At the r2SCAN level, Rb2ThSi3O9 (P63/m) shows a net magnetic moment μ of 0.00 μ_B/atom. At the r²SCAN+rVV10 level, MgZnTe2 (P-4m2) shows a net magnetic moment μ of 0.00 μ_B/atom. According to r²SCAN+rVV10, Er2CuAl (Fm-3m) (remark: 4f moments left out) has a net magnetic moment μ of 0.00 μ_B/atom. According to r2SCAN, ZrMo3B2C2 (Amm2) has a net magnetic moment μ of 0.00 μ_B/atom. At the r2SCAN level, SnTaNbO6 (Cc) shows a net magnetic moment μ of 0.00 μ_B/atom. According to r2SCAN, Ni2Pd4As3 (Amm2) has a net magnetic moment μ of 0.00 μ_B/atom. At the r2SCAN level, BaErCuS3 (Cmcm) (remark: 4f moments left out) shows a net magnetic moment μ of 0.00 μ_B/atom. According to r²SCAN+rVV10, Nb3WSe8 (Cm) (remark: the magnetic order is undecided) has a net magnetic moment μ of 0.08 μ_B/atom. At the r2SCAN level, Tc4FeGe3 (P-31m) shows a net magnetic moment μ of 0.00 μ_B/atom. At the r²SCAN+rVV10 level, AgAlSiSe4 (I-4) shows a net magnetic moment μ of 0.00 μ_B/atom. According to r2SCAN, Hf4N (Pm-3m) has a net magnetic moment μ of 0.00 μ_B/atom. According to r2SCAN, Ti5N4 (P-3m1) has a net magnetic moment μ of 0.00 μ_B/atom. According to r2SCAN, Cu6ZnAl3 (P21/m) has a net magnetic moment μ of 0.00 μ_B/atom. At the r2SCAN level, Zr16AlSi7 (I422) shows a net magnetic moment μ of 0.00 μ_B/atom. According to r2SCAN, LiPd7 (Fm-3m) (remark: the magnetic order is undecided) has a net magnetic moment μ of 0.20 μ_B/atom. At the HSE06 level, Mg3WO6 (P21/c) shows a net magnetic moment μ of 0.00 μ_B/atom. At the r²SCANh level, Mg15ZnC8 (F-43m) shows a net magnetic moment μ of 0.00 μ_B/atom. At the r2SCAN level, Na2ZnAlF7 (Imma) shows a net magnetic moment μ of 0.00 μ_B/atom. According to r2SCAN, VCo47Ga16 (Fmm2) has a net magnetic moment μ of 1.23 μ_B/atom. At the r²SCAN+rVV10 level, Ho6OsO12 (R-3) (remark: 4f moments left out; the magnetic order is undecided) shows a net magnetic moment μ of 0.11 μ_B/atom. According to r²SCAN+rVV10, tetragonal SrMoO4 has a net magnetic moment μ of 0.00 μ_B/atom. According to r2SCAN, SrRh3Ga2 (P6/mmm) has a net magnetic moment μ of 0.00 μ_B/atom. According to r2SCAN, Ho2Ni2Bi (Cmmm) (remark: 4f moments left out) has a net magnetic moment μ of 0.00 μ_B/atom. At the r2SCAN level, Ti8Sn4ON3 (P-3m1) shows a net magnetic moment μ of 0.00 μ_B/atom. At the r2SCAN level, Sc4CuS2 (P63/mmc) (remark: the magnetic order is undecided) shows a net magnetic moment μ of 0.00 μ_B/atom. At the r2SCAN level, MgNi2F6 (P-31m) shows a net magnetic moment μ of 0.44 μ_B/atom. At the HSE06 level, Mg3TeO6 (R-3) shows a net magnetic moment μ of 0.00 μ_B/atom. According to r²SCAN+U, ordered Ba1.75Ca0.25NbVO6 (Cm) has a net magnetic moment μ of 0.00 μ_B/atom. According to r²SCAN+rVV10, CrTi7S24 (Cm) (remark: the magnetic order is undecided) has a net magnetic moment μ of 0.06 μ_B/atom. According to r2SCAN, BiInTa2O8 (P2/c) has a net magnetic moment μ of 0.00 μ_B/atom. At the r²SCANh level, LuIn24Al7N32 (P1) shows a net magnetic moment μ of 0.00 μ_B/atom. At the r2SCAN level, BiSc5Te4 (Immm) shows a net magnetic moment μ of 0.00 μ_B/atom.